SnGa6AgCa2 (C222, No. 21), Ba on the Ca site (Ba_Ca), 1 out of 6 by SOGGA11 -> density of states within about 0.4 eV of the Fermi level 0.238 states/eV per atom